Calculated properties

- ZrH2 (101) [I4/mmm] contact on Cu2CdSiTe4 (103) [I-42m]: r2SCAN+rVV10 with HSE06 band edges (remark: this method failed a lab check: a barrier's change between two metals on one substrate) n-type barrier height 0.340 eV, p-type barrier height 0.800 eV
- film of AgScSe2 (10-12) [P-3m1] on Al2Ge2O7 (100) [C2/c]: r2SCAN+rVV10 work of separation 0.777 J/m^2, shortest distance across the interface 1.87 Å, interface dipole -0.759 eV
- junction between Ge and Si1−xGex (x = 0.96875), coherently strained to (110)-oriented Si0.5Ge0.5: HSE06 with spin–orbit coupling conduction band offset Ec(Si0.03125Ge0.96875) − Ec(Ge) 0.0161 eV, valence band offset Ev(Ge) − Ev(Si0.03125Ge0.96875) 0.0329 eV, theoretical band gap Eg of Ge 0.548 eV, theoretical band gap Eg of Si0.03125Ge0.96875 0.597 eV
- Fm-3m TiC(100) on Pnma IrSi(101): r2SCAN+rVV10 work of separation 2.69 J/m^2, shortest distance across the interface 1.93 Å, CPD -0.753 eV
- film of Al (110) [Fm-3m] on La2O3 (01-11) [P-3m1]: r2SCAN+rVV10 shortest distance across the interface 1.81 Å, interface dipole 2.03 eV
- film of SnSe2 (0001) [P-3m1] on Sr2ZnN2 (001) [I4/mmm]: r2SCAN+rVV10 work of separation 0.850 J/m^2, shortest distance across the interface 3.19 Å, interface dipole 3.50 eV
- YGa3 (Pm-3m): r2SCAN density 6.46 g/cm3, energy relative to competing phases 53 meV/atom, cohesive energy per atom 3.70 eV per atom, DOS at the Fermi level 0.43 per eV per atom
- theta-tantalum(III) nitride (P-6m2): r2SCAN net spin moment 0.00 μ_B/atom
- CoIn3 (P42/mnm): r2SCAN work of adhesion at the interface with Zn(0001) calculated with the r2SCAN functional 1.28 J/m^2, wetting ratio with the zinc (0001) surface calculated using the r²SCAN meta-GGA 1.638
- HgI2 on WS2: r2SCAN+rVV10 binding energy Eb 11.4 meV/Å^2, separation between the two sheets 3.54 Å, interface dipole 0.000368 eV
- amorphous SiO2/HfO2 with an oxide layer of 50% Ga and 50% Nb: r2SCAN (remark: a learned potential made the glass) threshold-voltage change (ΔVTH) -0.053 V, added thickness 2.76 Å, energy relative to the crystalline oxide, normalised per cation 0.173 eV
- Sc3Ga4 (Immm), (110) surface: r2SCAN work function Φ 3.92 eV
- Fm-3m ThN(100) on Pnma SrSnO3(010): r2SCAN+rVV10 with HSE06 band edges (remark: this method failed a lab check: a barrier's change between two metals on one substrate) n-type barrier height -0.500 eV, p-type barrier height 4.07 eV
- film of Ag (111) [Fm-3m] on Pt (111) [Fm-3m]: r2SCAN+rVV10 work of separation 3.07 J/m^2, shortest distance across the interface 2.65 Å, CPD -1.34 eV
- Ge (100) covered by FeGe: r2SCAN with HSE06 band edges n-type barrier height 0.582 eV, p-type barrier height 0.0710 eV
- Pt (111) on ZrO2 (001) (baddeleyite structure): r2SCAN+rVV10 with HSE06 band edges n-type barrier height 1.91 eV